DFT results

Formula  Space group  Case  Method  Result
hexagonal MoZrSi  P-62m  -  r2SCAN+D3(BJ)-ATM+SOC  mean density of states in a window of roughly ±0.2 eV centred on EF 1.023 states/eV per atom
hexagonal WSc2B6  P6/mmm  -  r2SCAN+rVV10  mean density of states in a window of roughly ±0.2 eV centred on EF 0.114 states/eV per atom
AgAu5Cd2  I4/mmm  on the lattice of AgAu5In2  r²SCAN  mean density of states in a window of roughly ±0.2 eV centred on EF 0.288 states/eV per atom
AuAgIn4  P4/mmm  -  HSE  mean density of states in a window of roughly ±0.2 eV centred on EF 0.325 states/eV per atom
tetragonal Mo2CrTa3  P4/mmm  -  r²SCAN  mean density of states in a window of roughly ±0.2 eV centred on EF 0.809 states/eV per atom
hexagonal CuNiSr2Sb2  P-6m2  -  HISS+SOC  mean density of states in a window of roughly ±0.2 eV centred on EF 0.203 states/eV per atom
CaScS2  P4/mmm  -  LDA+SOC  mean density of states in a window of roughly ±0.2 eV centred on EF 0.370 states/eV per atom; avg. Fermi velocity vF 6.019 10⁵ m/s
tetragonal AuPtAg2Ba  I4mm  -  GGA-PBEsol  mean density of states in a window of roughly ±0.2 eV centred on EF 0.340 states/eV per atom; isotropic shear modulus μ (Hill approximation) 23.31 GPa; Young's modulus (Voigt–Reuss–Hill average) 63.83 GPa; C11 99.16 GPa; C12 57.32 GPa; C13 77.95 GPa
hexagonal Al3Ga2RuSc3  P-62m  -  AM05  mean density of states in a window of roughly ±0.2 eV centred on EF 0.540 states/eV per atom
trigonal In3Ni2  P-3m1  (11-20)-plane biaxial strain: +2%, cell clamped out of plane  r²SCAN  mean density of states in a window of roughly ±0.2 eV centred on EF 0.319 states/eV per atom; elastic strain energy 10.54 meV atom⁻¹; average in-plane stress (tensile positive) 4.570 GPa
cubic CoTi2Si  F-43m  keeping the Ti2CoGa lattice  WC  mean density of states in a window of roughly ±0.2 eV centred on EF 0.341 states/eV per atom; avg. Fermi velocity vF 1.289 10⁵ m/s; spin polarisation near the Fermi level 58.84 %; maximum site-projected spin moment 1.301 μ_B
cubic SnCd  Pm-3m  -  r²SCAN  mean density of states in a window of roughly ±0.2 eV centred on EF 0.465 states/eV per atom; avg. Fermi velocity vF 12.87 10⁵ m/s
orthorhombic Co2Mn2YLaP4  C222  -  GGA-PBEsol  mean density of states in a window of roughly ±0.2 eV centred on EF 0.457 states/eV per atom; isotropic shear modulus μ (Hill approximation) 95.88 GPa; Young's modulus (Voigt–Reuss–Hill average) 233.6 GPa; Voigt-Reuss-Hill Poisson ratio ν_VRH 0.218; longitudinal acoustic velocity (polycrystalline average) 6.313 km/s; aggregate shear-wave velocity VS 3.790 km/s
tetragonal Ta4N3  I4/mmm  uniaxially strained by +1.6% along [001]  r²SCAN  mean density of states in a window of roughly ±0.2 eV centred on EF 0.269 states/eV per atom; elastic strain energy 4.991 meV atom⁻¹; σ_uniaxial (tensile > 0) 8.193 GPa
InAl3N3Sb  P3m1  -  r²SCAN  mean density of states in a window of roughly ±0.2 eV centred on EF 0.135 states/eV per atom
hexagonal V2NAs  P63/mmc  -  optB88-vdW  mean density of states in a window of roughly ±0.2 eV centred on EF 0.857 states/eV per atom